First-principles data

r2SCAN+SOC run on V₂Pt in Fmmm, no. 69 finished: formation energy = -0.38 eV/atom
HSE06 run on ScNiC₂ in Amm2, no. 38 (remark: doubtful: it includes the strain energy of another functional's geometry) finished: formation energy = -0.39 eV/atom
WC run on ordered SrLaAgSe₀.₅S₂.₅ in Cm, no. 8 (remark: doubtful: it includes the strain energy of another functional's geometry) finished: formation energy = -1.71 eV/atom
SevenNet-0 (machine-learned potential) run on chalcopyrite lithium selenogallate finished: formation energy = -0.92 eV/atom